TASK gives an O vacancy near the interface of amorphous Al2O3 on amorphous InGa3Zn2O8 (1.2 Å into the amorphous Al2O3 from interface 1) (remark: one site in one model; a metastable level in HSE06; includes a wider rearrangement of the stack; the same calculation in HSE06 missed its lab check) a +1/0 trap level above the valence band edge of amorphous InGa3Zn2O8 of 1.98 eV. r2SCAN meta-GGA gives an O vacancy with added N near the interface of amorphous HfO2 on amorphous InGa3Zn2O8 (0.1 Å into the amorphous HfO2 from interface 2) (remark: one site in one model; the glass itself may hold the carrier; includes a wider rearrangement of the stack; its depth differs with its charge; the same calculation in HSE06 missed its lab check) a +4/+1 trap level above the valence band edge of amorphous InGa3Zn2O8 of 1.09 eV.